First-principles data

compound  symmetry  lab value  theory  result
Ga₄Co₃  R3̄m, no. 166  -  DFT-r2SCAN  volumetric mass density 8.41 g/cc; signed distance to the hull of all other phases (positive above) 34 meV per atom; cohesive energy per atom 3.81 eV/atom; DOS(EF) 0.62 per eV per atom
Y9Ga5S21  P63  -  DFT-r2SCAN  volumetric mass density 4.07 g/cc; signed distance to the hull of all other phases (positive above) 32 meV per atom; cohesive energy per atom 5.05 eV/atom
Ag₁₇Pt₉Si  R3m, no. 160  -  DFT-r2SCAN  volumetric mass density 13.57 g/cc; signed distance to the hull of all other phases (positive above) 67 meV per atom; cohesive energy per atom 3.94 eV/atom; DOS(EF) 0.32 per eV per atom
Li24PtNb7O32  R3m  -  DFT-r2SCAN  volumetric mass density 4.28 g/cc; signed distance to the hull of all other phases (positive above) 9 meV per atom; cohesive energy per atom 5.28 eV/atom
InMgLi₂  Fm3̄m, no. 225  -  DFT-r2SCAN  volumetric mass density 3.42 g/cc; signed distance to the hull of all other phases (positive above) 24 meV per atom; cohesive energy per atom 2.09 eV/atom; DOS(EF) 0.29 per eV per atom
CuZr₂Sb₃  P2₁/m, no. 11  -  r2SCAN+rVV10  volumetric mass density 7.59 g/cc; signed distance to the hull of all other phases (positive above) 76 meV per atom; cohesive energy per atom 4.62 eV/atom; DOS(EF) 0.36 per eV per atom
HgPt₂Po₃  P3̄m1, no. 164  -  DFT-r2SCAN  volumetric mass density 12.33 g/cc; signed distance to the hull of all other phases (positive above) 4 meV per atom; cohesive energy per atom 3.31 eV/atom; DOS(EF) 0.23 per eV per atom
B2 InLa  -  -  r2SCAN+rVV10  volumetric mass density 6.92 g/cc; signed distance to the hull of all other phases (positive above) 21 meV per atom; cohesive energy per atom 4.08 eV/atom; DOS(EF) 0.41 per eV per atom
Bi₂Ni₃S₂  I2₁3, no. 199  Bi2Ni3S2 (parkerite, Pmc21): density 8.4 g/cm³  r2SCAN+rVV10  volumetric mass density 8.72 g/cc; signed distance to the hull of all other phases (positive above) -21 meV per atom; cohesive energy per atom 4.05 eV/atom; DOS(EF) 0.24 per eV per atom
InNi₆Te₂  I4mm, no. 107  -  DFT-PBEsol  volumetric mass density 9.01 g/cc; signed distance to the hull of all other phases (positive above) 3 meV per atom; DOS(EF) 0.62 per eV per atom
Mn₂₃Dy₆  Fm3̄m, no. 225  -  DFT-r2SCAN  volumetric mass density 7.23 g/cc; signed distance to the hull of all other phases (positive above) -36 meV per atom; DOS(EF) 0.43 per eV per atom
CdTa₁₆C₈As₇  P6̄m2, no. 187  -  DFT-r2SCAN  volumetric mass density 13.15 g/cc; signed distance to the hull of all other phases (positive above) 58 meV per atom; cohesive energy per atom 7.14 eV/atom; DOS(EF) 0.26 per eV per atom
PtSc₂Si  Fm3̄m, no. 225  -  DFT-r2SCAN  volumetric mass density 7.23 g/cc; signed distance to the hull of all other phases (positive above) 201 meV per atom; cohesive energy per atom 5.50 eV/atom; DOS(EF) 0.46 per eV per atom
Al₄Au₄Sr₃  I4̄3m, no. 217  -  DFT-r2SCAN  volumetric mass density 7.46 g/cc; signed distance to the hull of all other phases (positive above) 2 meV per atom; cohesive energy per atom 3.73 eV/atom; DOS(EF) 0.76 per eV per atom
Al₃₁PdO₄₈  R3, no. 146  -  DFT-r2SCAN  volumetric mass density 4.13 g/cc; signed distance to the hull of all other phases (positive above) 20 meV per atom; cohesive energy per atom 6.35 eV/atom
double perovskite InBa₂SbO₆  -  InBa2SbO6 (tetragonal): density 7.33 g/cm³  DFT-r2SCAN  volumetric mass density 7.08 g/cc; signed distance to the hull of all other phases (positive above) -73 meV per atom; cohesive energy per atom 5.02 eV/atom